PBE predicts that In2AlP2As [P3m1] has a density of 4.284 g/cm³, a mean distance to the nearest neighbour of 2.499 Å, a lattice constant a of 4.153 Å, a lattice constant c of 10.21 Å and a mean distance from the As site to its 4 nearest neighbours of 2.619 Å.

LDA gives trigonal AlPbGeH [P3m1, No. 156] (uniaxial strain ∥ [0001]: -1.5%) (remark: doubtful) a density of states within about 0.2 eV of the Fermi level of 0.127 states/eV per atom.

PBE gives trigonal HfMgCu2O4 [P-3m1, No. 164] (cell parameters taken from Cu2CdHfO4) a mean distance to the nearest neighbour of 1.935 Å and a mean distance from the Mg site to its 6 nearest neighbours of 2.241 Å.

PBEsol predicts that MgZn3S2Se2 [P3m1] (+1% uniaxial strain along [1-100]) has a mean transverse strain of -0.303 %.

LDA (VWN) gives HfSSe [P-3m1] (remark: doubtful: the gap is so narrow that the bands may be crossed or inverted) a computed smallest direct gap of 0.836 eV.

PBE gives monoclinic Ge2BiSbTe5 [Cm, No. 8] (+3% (010) biaxial strain) (remark: doubtful: the k-points may have missed a band edge, or a crossing of bands) a computed band gap of 0.2 eV.

PBE gives cubic LiNaSiH6 [F-43m, No. 216] a mean electronic relative permittivity of 3.359, a long-wavelength refractive index (mean over directions) of 1.833 and a birefringence (extraordinary less ordinary index) of 0.000.

PBE gives hexagonal VHfN2 [P-6m2, No. 187] (remark: without LO-TO splitting) a highest zone-center phonon of 642 cm⁻¹.